Calculated properties

According to DFT-r2SCAN, cubic AlAs (F-43m, no. 216) (under [100] uniaxial tensile stress) has a transverse strain (perpendicular to the load and to [010], at 15% tensile strain) of -3.6 %, a transverse strain (perpendicular to the load and to [010], at 17.5% tensile strain) of -3.9 %, a transverse strain (perpendicular to the load and to [010], at 20% tensile strain) of -4.2 %, a transverse strain (perpendicular to the load and to [010], at 22.5% tensile strain) of -4.4 %, a transverse strain (perpendicular to the load and to [010], at 25% tensile strain) of -4.6 % and a transverse strain (perpendicular to the load and to [010], at 27.5% tensile strain) of -4.7 %.

At the DFT-r2SCAN level, cubic RuAl (Pm-3m, no. 221) ([100] compression with full transverse and shear relaxation) (remark: the structure may change to another form before the highest stress; past the first instability in r2SCAN) shows a transverse strain (perpendicular to the load and to [010], at 30% compressive strain) of 19.5 %.

At the DFT-r2SCAN level, ordered C-for-Si substitution (1 per 16 Si sites) in Si (Fd-3m, no. 227) (electrically neutral F-43m cell of Si15C, tensile test along [111], fully relaxed apart from the imposed strain) shows a transverse strain (along [1-10], at 1% tensile strain) of -0.2 %, a transverse strain (along [1-10], at 2.5% tensile strain) of -0.4 %, a transverse strain (along [1-10], at 5% tensile strain) of -0.7 %, a transverse strain (along [1-10], at 7.5% tensile strain) of -1.1 %, a transverse strain (along [1-10], at 8.8% tensile strain) of -1.2 % and a transverse strain (along [1-10], at 10% tensile strain) of -1.3 %.

According to DFT-r2SCAN, cubic Au (Fm-3m, no. 225) (under [111] uniaxial tensile stress) has a transverse strain (along [1-10], at 1% tensile strain) of -0.4 %, a transverse strain (along [1-10], at 2.5% tensile strain) of -1.0 % and a transverse strain (along [1-10], at 5% tensile strain) of -1.8 %.

At the DFT-r2SCAN level, cubic TiN (Fm-3m, no. 225) ([111] tensile test at a constant confining pressure of 4 GPa, other stresses relaxed, stress and strain measured from the hydrostatically compressed state) shows a transverse strain (perpendicular to the load and to [1-10], at 1% tensile strain) of -0.2 %, a transverse strain (perpendicular to the load and to [1-10], at 2.5% tensile strain) of -0.6 %, a transverse strain (perpendicular to the load and to [1-10], at 5% tensile strain) of -1.1 %, a transverse strain (perpendicular to the load and to [1-10], at 7.5% tensile strain) of -1.6 %, a transverse strain (perpendicular to the load and to [1-10], at 10% tensile strain) of -2.1 % and a transverse strain (perpendicular to the load and to [1-10], at 12.5% tensile strain) of -2.5 %.

At the DFT-r2SCAN level, rhombohedral LiTaO3 (R3c, no. 161) (LiNbO3-type phase, compressed in the [2-1-10] direction under uniaxial stress conditions) shows a transverse strain (perpendicular to the load and to [01-10], at 0.8% compressive strain) of 0.2 %, a transverse strain (perpendicular to the load and to [01-10], at 2% compressive strain) of 0.5 %, a transverse strain (perpendicular to the load and to [01-10], at 4% compressive strain) of 1.1 %, a transverse strain (perpendicular to the load and to [01-10], at 6% compressive strain) of 1.7 %, a transverse strain (perpendicular to the load and to [01-10], at 8% compressive strain) of 2.2 % and a transverse strain (perpendicular to the load and to [01-10], at 10% compressive strain) of 2.8 %.

According to DFT-r2SCAN, GaAs (F-43m) (under a constant hydrostatic pressure of 8 GPa, in tension along [111], other stresses relaxed, stress and strain counted from the hydrostatic state) has a transverse strain (along [1-10], at 15% tensile strain) of -2.5 %, a transverse strain (along [1-10], at 17.5% tensile strain) of -2.7 %, a transverse strain (along [1-10], at 20% tensile strain) of -2.8 %, a transverse strain (along [1-10], at 21.4% tensile strain) of -2.9 %, a transverse strain (along [1-10], at 22.5% tensile strain) of -3.0 % and a transverse strain (along [1-10], at 23.8% tensile strain) of -3.0 %.

According to DFT-r2SCAN, Cu (Fm-3m) (under a constant hydrostatic tension of 2 GPa, in tension along [100], other stresses relaxed, stress and strain counted from the hydrostatic state) (remark: past the first instability in r2SCAN) has a transverse strain (perpendicular to the load and to [010], at 25.6% tensile strain) of -5.5 %, a transverse strain (perpendicular to the load and to [010], at 26.2% tensile strain) of -5.6 %, a transverse strain (perpendicular to the load and to [010], at 27.5% tensile strain) of -5.6 %, a transverse strain (perpendicular to the load and to [010], at 30% tensile strain) of -5.8 %, a transverse strain (perpendicular to the load and to [010], at 32.5% tensile strain) of -6.0 % and a transverse strain (perpendicular to the load and to [010], at 35% tensile strain) of -6.1 %.